Calculated properties

PBEsol predicts that the Σ59 (553)[1-10] symmetric tilt grain boundary in fcc Cu (pulled along its normal at 0 K with the lateral lattice held, 50-site bicrystal 2.5 Å across at its narrowest with boundaries 12 Å apart, 450 eV cutoff) (remark: not checked against measurements; usually a few % past an instability) has a theoretical tensile strength from the maximum of the normal stress–strain curve of 19.2 GPa.
r2SCAN predicts that an ordered alloy with S on 1 of 16 Mo sites in Mo (space group Im-3m) (neutral Mo15S cell of symmetry P4mm, in tension along [100], other stresses relaxed) (remark: not checked against measurements; the cell distorts with no load, and only one orientation of that was followed; earlier instabilities weren't tested) has an ideal tensile strength (ITS, first local maximum in true stress) of 21.1 GPa, an engineering tensile strain at peak stress of 15 % and a solute-induced relative change in the host's ideal strength in tension of -33.3 %.
PBEsol gives the Pt-Al compound PtAl2 (space group Fm-3m, No. 225) (fluorite-type structure, in tension along [211], other stresses relaxed) (remark: the same calculation in r2SCAN missed its lab check; in r2SCAN an instability sets in before the peak) an ideal tensile strength (ITS, first local maximum in true stress) of 7.15 GPa.
RPBE predicts that tungsten silicide (W5Si3) (space group I4/mcm, No. 140) (W5Si3-type structure, in tension along [110], other stresses relaxed) (remark: the same calculation in r2SCAN missed its lab check; in r2SCAN an instability sets in before the peak) has an ideal tensile strength (ITS, first local maximum in true stress) of 24.7 GPa.
r2SCAN gives an ordered alloy with Ti substituting for 1 of 16 W atoms in W (space group Im-3m, No. 229) (neutral W15Ti cell of symmetry Pm-3m, in tension along [100], other stresses relaxed) (remark: not checked against measurements; earlier instabilities weren't tested) an ideal tensile strength (ITS, first local maximum in true stress) of 33.5 GPa, an engineering tensile strain at peak stress of 16.4 % and a solute-induced relative change in the host's ideal strength in tension of 3.6 %.